Computed values

Q: What does rev-vdW-DF2//r2SCAN+rVV10 give for the reaction SiH2Cl2(g) → SiHCl2* + H* (dissociative adsorption) at the two atoms of one dimer (bare Si and bare Si) on clean Si(001)-(2×1) under +3.0% biaxial strain (2.51 nm² cell) (remark: not checked against measurements)?
A: The adsorption energy before reaction (negative if bound) is -0.45 eV and the reaction energy (from the separated reactants to the product) is -2.23 eV.

Q: What does ωB97M-V//r2SCAN+rVV10 give for the etch step HF(g) → F (on 1 Hf) + H (on 1 O) (HF splitting its H-F bond, starting over Hf and O) on hydroxylated (1̄11) facet of monoclinic HfO₂ carrying 2.3 terminal OH per nm², 2.3 bridging OH per nm² and 2.3 H₂O per nm² (1.31 nm² cell) (remark: not checked against measurements)?
A: The adsorption energy before reaction (negative if bound) is -0.64 eV, the reaction energy (from the separated reactants to the product) is -1.60 eV and the energy of the same dissociation (from the separated reactants to its lowest product found, which may be bonded otherwise than in the equation) is -1.60 eV.

Task: estimate the rev-vdW-DF2//r2SCAN+rVV10 result for the etch step (*O)3SiCl + HF(g) → (*O)3SiF + HCl(g) (HF replacing Cl) on α-cristobalite SiO2(101) with 4.9 Cl per nm² (1.63 nm² cell) (remark: not checked against measurements).
Answer: adsorption energy before reaction (negative if bound) -0.21 eV, reaction energy (from the separated reactants to the separated products) -0.47 eV, reaction energy (from the separated reactants to the adsorbed products, before desorption) -0.66 eV and desorption energy of the gaseous product 0.18 eV

Q: What does rev-vdW-DF2//r2SCAN+rVV10 give for the etch step O2(g) → 2 O (each on 3 W) (O2 breaking its O-O bond) on clean W(110) (1.13 nm² cell) (remark: not checked against measurements)?
A: The adsorption energy before reaction (negative if bound) is -1.60 eV and the reaction energy (from the separated reactants to the product) is -8.55 eV.

Task: estimate the HSE06-D3(BJ)//r2SCAN+rVV10 result for the reaction MoO2Cl2 → MoO2Cl* + Cl* (dissociative adsorption) on bare β-Ga2O3(010) (1.37 nm² cell) (remark: not checked against measurements).
Answer: adsorption energy before reaction (negative if bound) -3.25 eV, reaction energy (from the separated reactants to the product) -3.60 eV and reaction energy (from the separated reactants to the product, at the best site found) -4.82 eV

Q: What does r2SCAN+rVV10 give for the reaction SnCl2(g) → SnCl2* (addition to dangling bonds; the Sn atom bridges the two sites) at the two atoms of one dimer (bare Ge and bare Ge) on otherwise H-covered Si(001)-2×1 (2.36 nm² cell) (remark: not checked against measurements; one of the step's bonds has already formed)?
A: The adsorption energy before reaction (negative if bound) is -1.30 eV.

Q: What does RPBE//r2SCAN+rVV10 give for the etch step (*Ge)2GeF2 + H2O(g) → (*Ge)GeF2(OH) + *GeH (H2O breaking the Ge-Ge back bond; once the site has reacted with 1 HF) on hydrogen-passivated Ge(100)-2×1 surface with one hydrogen atom on each dimer atom (1.28 nm² cell) (remark: not checked against measurements)?
A: The adsorption energy before reaction (negative if bound) is 0.05 eV and the reaction energy (from the separated reactants to the product) is 0.66 eV.

Task: estimate the RPBE//r2SCAN+rVV10 result for the reaction Hf(NMe2)4 → Hf(NMe2)3* + NMe2* (dissociative adsorption) on clean TiN(100) (1.16 nm² cell) (remark: not checked against measurements; its electronic state is in doubt).
Answer: adsorption energy before reaction (negative if bound) 0.68 eV, reaction energy (from the separated reactants to the product) 1.03 eV and reaction energy (from the separated reactants to the product, at the best site found) 0.99 eV

Task: estimate the RPBE//r2SCAN+rVV10 result for the etch step (*N)SiF3 + H(g) → *NH + SiF3(g) (H• breaking the last Si-N back bond, from the N side; once the site has reacted with 2 HF) on a-Si₃N₄ with coverages of 4.3 nm⁻² for F and 4.3 nm⁻² for NH (at a site with one Si that starts bonded to F at 1.57, F at 1.58, F at 1.58 and N at 1.67 Å, whose 1.67 Å bond breaks, 1.16 nm² cell) (remark: not checked against measurements; one patch of a glass that a learned potential made; one site of one small amorphous model; the surface is metastable, as it has a lower form).
Answer: adsorption energy before reaction (negative if bound) 0.09 eV

Task: estimate the rev-vdW-DF2//r2SCAN+rVV10 result for the reaction B(CH3)3(g) → B(CH3)2* + CH3* (dissociative adsorption) at two neighbouring atoms of a step's edge (bare C and bare C) on otherwise H-passivated 4H-SiC(0001) surface with bilayer-high steps (2.62 nm² cell) (remark: not checked against measurements).
Answer: adsorption energy before reaction (negative if bound) -0.34 eV and reaction energy (from the separated reactants to the product) -2.56 eV

Task: estimate the RPBE//r2SCAN+rVV10 result for the reaction Mg(C5H5)2(g) + NH2* → NH(MgC5H5)* + C5H6(g) (exchange with a surface group; the two bonds swap partners) at a surface Ga atom on GaN(0001) with co-adsorbed H on surrounding sites (H on three top atoms in four, a neighbouring Ga bears H, 1.05 nm² cell) (remark: not checked against measurements; the surface rearranged as it relaxed).
Answer: adsorption energy before reaction (negative if bound) 0.10 eV, reaction energy (from the separated reactants to the separated products) 0.33 eV, reaction energy (from the separated reactants to the adsorbed products, before desorption) 0.59 eV and desorption energy of the gaseous product -0.26 eV

Task: estimate the RPBE//r2SCAN+rVV10 result for the reaction O-H* + SiH2(NEt2)2 → O-SiH2(NEt2)* + HNEt2 (first ligand exchange) on hydroxyl-terminated α-Al₂O₃(0001), 15.3 bridging OH per nm² (1.37 nm² cell) (remark: not checked against measurements).
Answer: adsorption energy before reaction (negative if bound) 0.39 eV, reaction energy (from the separated reactants to the separated products) 0.04 eV, reaction energy (from the separated reactants to the separated products, at the best site found) -0.28 eV, reaction energy (from the separated reactants to the adsorbed products, before desorption) 0.37 eV and desorption energy of the gaseous product -0.33 eV